We ran r²SCAN on hexagonal InPd$_6$Ca (space group P$\bar{6}$m2, no. 187) and found that its average volume per atom is 17 Å^3/atom. When orthorhombic AuCs$_4$I$_3$ (space group Cmmm, no. 65) is calculated with r2SCAN+rVV10, the average volume per atom is 54 Å^3/atom. We ran r²SCAN on rhombohedral Ag$_3$Na$_3$As$_2$ (space group R$\bar{3}$m, no. 166) and found that its average volume per atom is 23 Å^3/atom. We ran r²SCAN on orthorhombic Ga$_5$Ru$_6$Mn (space group Cmmm, no. 65) and found that its average volume per atom is 13 Å^3/atom. We ran r²SCAN on tetragonal HfMgSc$_{14}$ (space group P4/mmm, no. 123) and found that its average volume per atom is 25 Å^3/atom. When tetragonal AcRbTe$_4$ (space group P4/nbm, no. 125) is calculated with r2SCAN+rVV10, the average volume per atom is 39 Å^3/atom. When rhombohedral AuMnAg$_2$Br$_6$ (space group R3, no. 146) is calculated with r2SCAN+U+rVV10, the average volume per atom is 26 Å^3/atom. We ran r²SCAN on tetragonal ordered LaIn$_{0.2}$Ga$_{0.8}$ (space group P4/mmm, no. 123) and found that its average volume per atom is 28 Å^3/atom.